Calculated properties

[HSE06 ΔSCF on r2SCAN geometries] c-indium oxide, nitrogen–titanium defect pair (N_O–Ti_In), charge +2, on the In site with 6 O at 2.13 to 2.23 Å, atom: Ti with 1 N at 1.93 Å and 5 O at 1.98 to 2.06 Å, part of the defect (remark: such values missed their lab check, which had only other elements): Ti 2p BE shift referenced to the titanium-on-indium defect with charge +1 = -0.44 eV
[r²SCAN] nitrogen interstitial close to the amorphous Al₂O₃/amorphous InGaZn₄O₇ interface, 1.7 Å into the amorphous InGaZn4O7 from interface 1, bonded to 1 Al + 2 O at charge +3, bonded to 1 O + 3 Zn at charge -1, Fermi level at the VBM of amorphous InGaZn4O7, against N2 molecules (remark: one site in one model; its depth differs with its charge; not checked against measurements): formation energy for a defect charge of +1 = 2.65 eV
[HSE] HfZrO4 (Pc), N on O's site next to Si on Hf's site, polar orthorhombic phase, Hf and Zr in alternate (001) planes, charge 0, spin 1/2, on the O site with 2 Hf and 1 Zr at a mean 2.11 Å, about C1 symmetry, nucleus: Si with 4 O at 1.68 to 1.98 Å and 1 N at 1.83 Å, part of the defect, 1.83 Å from the atom with the most spin (remark: this charge is never the stable one): integrated spin magnetization in the atom's Voronoi volume = -0.011 electrons, local s-channel spin population (PAW-sphere projection) = -0.005 electrons, atomic p spin population ρp (PAW sphere) = -0.008 electrons, d-orbital spin population in the atom's PAW sphere = -0.001 electrons
[HSE] β-gallium oxide, sulfur–vacancy defect pair (S_O–V_O), charge +1, spin 1/2, on the O site with 3 Ga at a mean 1.91 Å and the O site with 3 Ga at a mean 1.91 Å, about C1 symmetry, nucleus: O with 3 Ga at 1.84 to 1.95 Å, 1.86 Å from the atom with the most spin (remark: this charge is never the stable one): ¹⁷O isotropic hyperfine coupling constant = -57.1 MHz, anisotropic part b of the ¹⁷O hyperfine interaction (A∥ = a_iso + 2b) = -10.9 MHz, ¹⁷O quadrupolar coupling constant CQ = 6.71 MHz, η = 0.15, integrated spin magnetization in the atom's Voronoi volume = 0.068 electrons, local s-channel spin population (PAW-sphere projection) = 0.007 electrons
[r²SCAN] ZB GaN containing 2.08% lithium and 4.17% hafnium (cation basis), zero stress, one Ga₄₅Hf₂LiN₄₈ special quasirandom structure (SQS) (remark: not checked against measurements): energy relative to the wurtzite-type (B4) structure = 24.8 meV per formula unit
[harmonic transition-state theory on r2SCAN+rVV10//rev-vdW-DF2] C₂H₅_ads → C₂H₄_ads + H_ads on aluminum-terminated NiAl(100) (remark: the same calculation in rev-vdW-DF2 missed its lab check on barriers): log10 of the forward rate coefficient in s⁻¹ at 200 °C = 2.6, log10 of the forward rate coefficient in s⁻¹ at 300 °C = 4.2, log10 of the forward rate coefficient in s⁻¹ at 400 °C = 5.3, log10 of the reverse rate constant in s⁻¹ at 300 °C, per site at unit coverages = 0.2
[r²SCAN] rhombohedral lanthanum aluminate (No. 167), manganese hopping between interstitial positions, path: the lowest for long-range travel along one line, charge 0 (remark: not checked against measurements): migration barrier = 2.23 eV
[TASK] interstitial H near Si₃N₄ on polar GaN faces, z = 2.7 Å into the a-Si₃N₄ from interface 1, GaN Ga face (0001) against amorphous Si₃N₄, coordination 1 N (q = +2) and 1 Si (q = -1) (remark: one site in one model; a metastable level in HSE06; the H stays a proton, with its electrons on the stack's own atoms; its depth differs with its charge; the same calculation in HSE06 missed its lab check): Et − Ev (0/-1), GaN = 2.02 eV
[LAK on r2SCAN geometries] Ga-Zn-O in the amorphous phase (Ga:Zn at. ratio 1:2), O atom (bonded to 1 Ga and 2 Zn; to 1 Ga and 3 Zn without the defect; 3.45 Å from the defect) at interstitial H (charge -1; as a hydroxyl; nearest metals Zn at 2.2 Å, Zn at 2.4 Å, Zn at 2.4 Å, Zn at 2.5 Å and Zn at 2.6 Å) (remark: such values missed their lab check; a learned potential made the glass; metals trap two of the electrons, and in HSE06 such forms are almost never as stable as charge +1; includes a lasting rearrangement of the glass; the sign means little, as η is near 1): oxygen-17 quadrupolar coupling C_Q = 3.62 MHz
[HISS] near-interface O vacancy complexed with 2 H atoms at o-Hf₀.₅Zr₀.₅O₂(100)/a-SiO₂, within non-crystalline SiO₂, 0.6 Å from interface no. 1 (remark: one site in one model; includes a wider rearrangement of the stack; not checked against measurements): passivation energy gain relative to 2 free H atoms (positive = bound), for charge +2 both with and without the added atoms = 4.43 eV
[RPBE on rescaled rev-vdW-DF2 geometries] Sc in place of one W atom 1.5 Å below the W(100) surface (remark: the same calculation in rev-vdW-DF2 missed its lab check on pure metals): formation energy of substitutional Sc on the W site (referenced to the elemental solids) = 0.64 eV, energy of segregation from the corresponding site 4.6 Å deep to this site (negative if favorable) = -0.13 eV
[transition-state theory on PBEsol] W/1T-HfSe₂ monolayer (single adatom) (remark: the same calculation in r2SCAN+rVV10 missed its lab check on barriers; the prefactor is assumed, and may be tenfold off): per-path rate constant for hopping in the lowest-barrier direction at 25 °C = 9.9e-06 s⁻¹, per-path rate constant for hopping in the lowest-barrier direction at 100 °C = 0.047 s⁻¹, per-path rate constant for hopping in the lowest-barrier direction at 250 °C = 780 s⁻¹, per-path rate constant for hopping in the lowest-barrier direction at 400 °C = 180000 s⁻¹
[transition-state theory with Eckart tunneling on r2SCAN-D4//ωB97X-D3(BJ)] the gas-phase ligand exchange Rh(C2H4)2(acac) + SiH2Cl2 → Rh(C2H4)2Cl + SiH2ClOC(CH3)(CHC(CH3)(O)), acac: acetylacetonate (remark: not checked against measurements): common logarithm of the high-pressure limiting rate coefficient in cm³ molecule⁻¹ s⁻¹ at 100 °C = -24.5, common logarithm of the high-pressure limiting rate coefficient in cm³ molecule⁻¹ s⁻¹ at 200 °C = -22.5, common logarithm of the high-pressure limiting rate coefficient in cm³ molecule⁻¹ s⁻¹ at 300 °C = -21.3, common logarithm of the high-pressure limiting rate coefficient in cm³ molecule⁻¹ s⁻¹ at 400 °C = -20.3
[HSE06-D3(BJ) on r2SCAN+rVV10 geometries] antiparallel bilayer of CdI₂-type ZnBr₂ on PtSe₂ with AbC BaC stacking, stacking notation starts at the bottom, capitals mark anions, common in-plane lattice imposed on the layers (remark: not checked against measurements): electrostatic potential step Δφ across the slab (vacuum above minus below) = 117.9 mV
[ωB97X-D3(BJ)] gaseous Ti(CH3N(CH3)NH)(CH3)Cl2: electric dipole moment = 5.27 D
[r2SCAN-D4//ωB97X-D3(BJ)] the gas-phase dissociative electron attachment e⁻ + PdCl2(tmeda) → PdCl(tmeda)⁻ (rearranged) + Cl, tmeda: tetramethylethylenediamine (remark: not checked against measurements): thermodynamic threshold energy at 0 K = 2.59 eV
[r2SCAN+rVV10] Si(110) covered with hydrogen except at the reacting site, band of the rock of GeH3 bonded to Ge (mixed with the motion of the slab's own bonds; one mode per cell) at the reacting site after the step Ge2H6(g) → Ge2H5* + H* (at two bonded surface atoms (bare Si and bare Si)), cell covering 1.3 square nanometres (remark: not checked against measurements; the product may have lower forms): surface-normal component of the infrared intensity per cell = 8.7 km/mol
[LAK on r2SCAN geometries] amorphous 3:1:1 indium-gallium-zinc oxide, Zn atom (bonded to 4 O; 2.24 Å from the defect) at an O vacancy holding one H (charge -1; as H on metal; the missing O was bonded to 2 In and 2 Zn; nearest metals Zn at 1.7 Å, In at 1.9 Å, Zn at 2.2 Å, In at 2.4 Å and Zn at 3.3 Å) (remark: such values missed their lab check; a learned potential made the glass; it may ionize in a larger cell; metals trap two of the electrons, and in HSE06 such forms are almost never as stable as charge +1): electric quadrupole interaction constant C_Q(⁶⁷Zn) = 28.2 MHz
[PBE0-D3(BJ)//ωB97X-D3(BJ)] pre-reaction complex for the gas-phase abstraction reaction HfF₄ + SiCl₃ → HfF₃ + SiCl₃F, spin multiplicity 2 (remark: not checked against measurements; strong spin-orbit coupling is left out): relative enthalpy at 298 K (vs. separated reactants) = -17.0 kJ mol⁻¹
[HSE] HfO2 (Pca21), Mg on Hf's site next to Y on Hf's site, in its lowest form at each charge (remark: not checked against measurements): acceptor ionization energy (−/0) = 0.94 eV, ∂(ε(0/-1) − E_VBM)/∂P = -2 meV/GPa, linear pressure coefficient of E_CBM − ε(0/-1) = 10 meV/GPa
[transition-state theory on r2SCAN+rVV10] isolated Co adatom on Al(111) with 25% Ga in the top layer (remark: not checked against measurements; the adatom is metastable, as it's lower once it enters or rearranges the surface; functionals disagree on its spin; the added element's arrangement is assumed; the prefactor is assumed, and may be tenfold off): exchange frequency per pathway with a surface atom at 25 °C = 2e+10 s⁻¹, exchange frequency per pathway with a surface atom at 100 °C = 5.8e+10 s⁻¹
[HSE] Ge vacancy near the interface of pseudomorphic Si on Si0.75Ge0.25(001), in the Si₀.₇₅Ge₀.₂₅, 7.5 Å away from interface 1, site bonded to 2 germanium and 2 silicon atoms (remark: one site in one model; one charge is only metastable; includes a wider rearrangement of the stack; this method missed its lab check): vertical charge transition level above the Si₀.₇₅Ge₀.₂₅ VBM (charge +2 → +1) = 0.04 eV, relaxation energy after the vertical transition from charge +2 to +1 = 0.12 eV, vertical charge transition level above the Si₀.₇₅Ge₀.₂₅ VBM (charge +1 → +2) = -0.22 eV, relaxation energy after the vertical transition from charge +1 to +2 = 0.14 eV, mass-weighted structural difference between the equilibrium geometries in charge states +2 and +1 = 4.3 amu^½ Å
[r2SCAN+rVV10] metal-ferroelectric-metal stack of (001)-oriented Pca2_1 Hf₀.₅Zr₀.₅O₂ and Si-terminated CoSi₂(001) at zero bias, 8 cation planes thick, ordered alloy, fluorite-type CoSi2 strained to fit the film, abrupt single-domain model, polarization counted from cubic fluorite, with 1/2 O removed and 1/2 N added for each outermost cation at its top interface, polarized away from the top interface, at the interface that the polarization points away from (remark: not checked against measurements; the electrode is strained by up to 5.1%): d(outermost film cations–first electrode plane) = 2.71 Å, rumpling of the electrode's first atomic plane = 0.23 Å, total Bader charge in the interface-side half of the electrode slab = 6.88 e/nm², mean N Bader charge (outermost N sites of the film) = -2.09 e, mean O Bader charge (outermost O sites of the film) = -1.50 e, Δz_max of the film's N beyond its outermost cations = 1.43 Å
[HSE06 on r2SCAN geometries] In-Zn-O in the amorphous phase (In:Zn at. ratio 1:5), O atom (bonded to 4 Zn; 2.98 Å from the defect) at interstitial H (charge +1; as a hydroxyl; nearest metals Zn at 2.2 Å, Zn at 2.4 Å, Zn at 2.4 Å, Zn at 2.7 Å and In at 2.7 Å) (remark: such values missed their lab check; a learned potential made the glass; includes a lasting rearrangement of the glass; the sign means little, as η is near 1): oxygen-17 quadrupolar coupling C_Q = 1.32 MHz